DFT results

According to r2SCAN, rhombohedral perovskite cesium trichlorogermanate has a formation energy from the elements of -1.54 eV atom⁻¹.
According to r2SCAN, rhombohedral double perovskite lanthanum nickel manganese oxide has a formation energy from the elements of -2.84 eV atom⁻¹.
According to r2SCAN, MgZn2O3 (R3m) has a formation energy from the elements of -2.04 eV atom⁻¹.
At the r2SCAN level, cubic cesium tribromogermanate shows a formation energy from the elements of -1.22 eV atom⁻¹.
At the r2SCAN+rVV10 level, POF3 (trifluorophosphine oxide) (P-3m1) shows a formation energy from the elements of -2.67 eV atom⁻¹.
According to r2SCAN, MgZnS2 (P-4m2) has a formation energy from the elements of -1.30 eV atom⁻¹.
At the r2SCAN+rVV10 level, SiF4 (I-43m) shows a formation energy from the elements of -3.40 eV atom⁻¹.